First-principles data

[r²SCAN+rVV10] InBi₂ (P2₁/m): energy width ΔE of the hyperbolic window = 0.00 eV, mean interband ε″ (800–2500 nm) = 47
[r2SCAN] VCrAlC (P3̄m1): formation energy from the elements = -0.35 eV atom⁻¹
[r2SCAN] La₂CuSiN (P2₁/m): interband ε2 at 0.5 eV = 15, interband ε2 at 0.75 eV = 18, interband ε2 at 1 eV = 17, interband ε2 at 1.25 eV = 13, interband ε2 at 1.5 eV = 11, interband ε2 at 2 eV = 10
[r2SCAN] La₂Pd₄Sn₃Sb (P4̄m2): La 5d PDOS at EF (states/eV/La atom) = 0.86, La 4f PDOS at EF (states/eV/La atom) = 0.12, Pd 4d PDOS at EF (states/eV/Pd atom) = 0.29, Sn 5s PDOS at EF (states/eV/Sn atom) = 0.075, Sn 5p PDOS at EF (states/eV/Sn atom) = 0.53, Sb 5s PDOS at EF (states/eV/Sb atom) = 0.095